[ensemble Monte Carlo (on r2SCAN's valleys corrected by HSE06)] HgAl2S4 [I-4], bands: hse06, direction: fastest, kelvin: 300, field: 100, length: 50: electron peak velocity v_peak = 1.52 10⁷ cm/s, drift velocity of electrons in an electric field of 100 kV/cm = 1.37 10⁷ cm/s, average electron velocity over the first 50 nm at 100 kV/cm = 1.28 10⁷ cm/s
[ensemble Monte Carlo (on r2SCAN's valleys corrected by HSE06, with an input set by hand)] PbGe5O12 [P-31m], bands: hse06, direction: fastest, kelvin: 300, field: 300, length: 50, alpha: 0.46 (remark: with an input chosen by hand, still rising where the simulation ends): electron peak velocity v_peak = 2.84 10⁷ cm/s
[ensemble Monte Carlo (on r2SCAN's valleys corrected by HSE06)] α-lithium gallium oxide, bands: hse06, direction: fastest, kelvin: 300, field: 300, length: 50: electron peak velocity v_peak = 2.24 10⁷ cm/s, field E at which electron vd reaches 90% of v_max = 650 kV/cm, drift velocity of electrons in an electric field of 300 kV/cm = 1.47 10⁷ cm/s, electron ⟨E⟩ at 300 kV/cm = 0.073 eV, average electron velocity over the first 50 nm at 300 kV/cm = 1.44 10⁷ cm/s, electron mobility parallel to the electric field (Monte Carlo) = 210 cm² V⁻¹ s⁻¹
[ensemble Monte Carlo (on r2SCAN's valleys corrected by HSE06)] Cd2GaAsS2 [Pmn2_1], bands: hse06, direction: fastest, kelvin: 300, field: 100, length: 50: electron peak velocity v_peak = 2.08 10⁷ cm/s, field E at which electron vd reaches 90% of v_max = 20 kV/cm, field Ep at the maximum of the electron velocity-field characteristic = 28 kV/cm, relative decrease in electron velocity between the peak-velocity field and twice that field = 31 %, drift velocity of electrons in an electric field of 100 kV/cm = 0.99 10⁷ cm/s, electron ⟨E⟩ at 100 kV/cm = 1.089 eV
[ensemble Monte Carlo (on r2SCAN's valleys corrected by HSE06)] chalcopyrite cadmium tin phosphide [I-42d], bands: hse06, direction: fastest, kelvin: 300, field: 20, length: 50: electron peak velocity v_peak = 2.41 10⁷ cm/s, relative decrease in electron velocity between the peak-velocity field and twice that field = 31 %, drift velocity of electrons in an electric field of 20 kV/cm = 1.59 10⁷ cm/s, average electron velocity over the first 50 nm at 20 kV/cm = 2.38 10⁷ cm/s
[ensemble Monte Carlo (on r2SCAN's valleys corrected by HSE06)] Ca2MgTe3 [R-3m] (remark: still rising where the simulation ends): electron peak velocity v_peak = 1.06 10⁷ cm/s
[ensemble Monte Carlo (on r2SCAN's valleys corrected by HSE06)] BeAlAsTe [P6_3mc], bands: hse06, direction: fastest, kelvin: 300, field: 100, length: 50: electron peak velocity v_peak = 1.15 10⁷ cm/s, field E at which electron vd reaches 90% of v_max = 100 kV/cm, relative decrease in electron velocity between the peak-velocity field and twice that field = 11 %, drift velocity of electrons in an electric field of 100 kV/cm = 1.03 10⁷ cm/s, electron ⟨E⟩ at 100 kV/cm = 0.105 eV, average electron velocity over the first 50 nm at 100 kV/cm = 1.02 10⁷ cm/s
[ensemble Monte Carlo (on r2SCAN's valleys corrected by HSE06)] Zn3SeS2 [Cmc21], bands: hse06, direction: fastest, kelvin: 300, field: 100, length: 50: electron peak velocity v_peak = 1.86 10⁷ cm/s, field E at which electron vd reaches 90% of v_max = 40 kV/cm, field Ep at the maximum of the electron velocity-field characteristic = 52 kV/cm, relative decrease in electron velocity between the peak-velocity field and twice that field = 32 %, drift velocity of electrons in an electric field of 100 kV/cm = 1.28 10⁷ cm/s, electron ⟨E⟩ at 100 kV/cm = 0.885 eV
[ensemble Monte Carlo (on r2SCAN's valleys corrected by HSE06, with an input set by hand)] chalcopyrite MgSiAs2 [I-42d], bands: hse06, direction: fastest, kelvin: 300, field: 100, length: 50, height: 0.05 (remark: with an input chosen by hand): electron peak velocity v_peak = 0.79 10⁷ cm/s, field E at which electron vd reaches 90% of v_max = 46 kV/cm, relative decrease in electron velocity between the peak-velocity field and twice that field = 12 %, drift velocity of electrons in an electric field of 100 kV/cm = 0.78 10⁷ cm/s, electron ⟨E⟩ at 100 kV/cm = 0.184 eV, average electron velocity over the first 50 nm at 100 kV/cm = 0.90 10⁷ cm/s
[ensemble Monte Carlo (on r2SCAN's valleys corrected by HSE06, with an input set by hand)] Ag2BeSiTe4 [I-4], bands: hse06, direction: fastest, kelvin: 300, field: 100, length: 50, screening: 0.027 (remark: with an input chosen by hand): electron peak velocity v_peak = 0.78 10⁷ cm/s, field E at which electron vd reaches 90% of v_max = 41 kV/cm, relative decrease in electron velocity between the peak-velocity field and twice that field = 19 %, drift velocity of electrons in an electric field of 100 kV/cm = 0.69 10⁷ cm/s, electron ⟨E⟩ at 100 kV/cm = 0.180 eV, average electron velocity over the first 50 nm at 100 kV/cm = 0.86 10⁷ cm/s
[ensemble Monte Carlo (on r2SCAN's valleys corrected by HSE06)] monoclinic digallium triselenide, bands: hse06, direction: fastest, kelvin: 300, field: 100, length: 50: electron peak velocity v_peak = 1.21 10⁷ cm/s, drift velocity of electrons in an electric field of 100 kV/cm = 0.92 10⁷ cm/s
[ensemble Monte Carlo (on r2SCAN's valleys corrected by HSE06)] LiZnInN2 [I2_12_12_1]: electron peak velocity v_peak = 3.37 10⁷ cm/s, field E at which electron vd reaches 90% of v_max = 44 kV/cm, electron mobility parallel to the electric field (Monte Carlo) = 2600 cm² V⁻¹ s⁻¹, average electron velocity over the first 50 nm at 300 kV/cm = 4.94 10⁷ cm/s
[ensemble Monte Carlo (on r2SCAN's valleys corrected by HSE06)] ZnIn6As4Se4 [F-43m], bands: hse06, direction: fastest, kelvin: 300, field: 100, length: 50: electron peak velocity v_peak = 2.00 10⁷ cm/s, field E at which electron vd reaches 90% of v_max = 7.4 kV/cm, field Ep at the maximum of the electron velocity-field characteristic = 10 kV/cm, relative decrease in electron velocity between the peak-velocity field and twice that field = 30 %, average electron velocity over the first 50 nm at 100 kV/cm = 4.69 10⁷ cm/s, electron mobility parallel to the electric field (Monte Carlo) = 3000 cm² V⁻¹ s⁻¹
[ensemble Monte Carlo (on r2SCAN's valleys corrected by HSE06)] Ge3SiO8 [P21/c], bands: hse06, direction: fastest, kelvin: 300, field: 300, length: 50: electron peak velocity v_peak = 2.70 10⁷ cm/s, field E at which electron vd reaches 90% of v_max = 450 kV/cm, drift velocity of electrons in an electric field of 300 kV/cm = 2.08 10⁷ cm/s, electron ⟨E⟩ at 300 kV/cm = 0.107 eV, average electron velocity over the first 50 nm at 300 kV/cm = 2.02 10⁷ cm/s, electron mobility parallel to the electric field (Monte Carlo) = 410 cm² V⁻¹ s⁻¹
[ensemble Monte Carlo (on r2SCAN's valleys corrected by HSE06)] Ca6As2Se3 [C2/m], bands: hse06, direction: fastest, kelvin: 300, field: 100, length: 50: electron peak velocity v_peak = 1.00 10⁷ cm/s, field E at which electron vd reaches 90% of v_max = 76 kV/cm, drift velocity of electrons in an electric field of 100 kV/cm = 0.99 10⁷ cm/s, electron ⟨E⟩ at 100 kV/cm = 0.128 eV, average electron velocity over the first 50 nm at 100 kV/cm = 1.01 10⁷ cm/s, electron mobility parallel to the electric field (Monte Carlo) = 190 cm² V⁻¹ s⁻¹
[ensemble Monte Carlo (on r2SCAN's valleys corrected by HSE06)] NaYMg2Cd4Te8 [P-3m1], bands: hse06, direction: fastest, kelvin: 300, field: 100, length: 50 (remark: still rising where the simulation ends): electron peak velocity v_peak = 0.74 10⁷ cm/s